| Crystal | Space group | Method | Result |
|---|---|---|---|
| MgMn4GaC2 | P-6m2 | r²SCAN | partial DOS of Mn 3d states at E_F per eV and Mn atom 0.44; partial DOS of Ga 4s states at E_F per eV and Ga atom 0.021; partial DOS of Ga 4p states at E_F per eV and Ga atom 0.12; partial DOS of C 2p states at E_F per eV and C atom 0.062 |
| Ni₅Sb₂ | C2/m, no. 12 | r²SCAN | partial DOS of Ni 3d states at E_F per eV and Ni atom 0.78; partial DOS of Sb 5s states at E_F per eV and Sb atom 0.071; partial DOS of Sb 5p states at E_F per eV and Sb atom 0.38 |
| TlAc₃O₃ | C2/m, no. 12 | r2SCAN+rVV10 | partial DOS of Tl 6s states at E_F per eV and Tl atom 0.014; partial DOS of Tl 6p states at E_F per eV and Tl atom 0.68; partial DOS of Ac 6d states at E_F per eV and Ac atom 0.17; partial DOS of Ac 5f states at E_F per eV and Ac atom 0.048; partial DOS of O 2p states at E_F per eV and O atom 0.039 |
| Sr₅Au₄Ge | P4/mmm, no. 123 | r²SCAN | partial DOS of Sr 4d states at E_F per eV and Sr atom 0.70; partial DOS of Au 5d states at E_F per eV and Au atom 0.044; partial DOS of Ge 4s states at E_F per eV and Ge atom 0.031; partial DOS of Ge 4p states at E_F per eV and Ge atom 0.46 |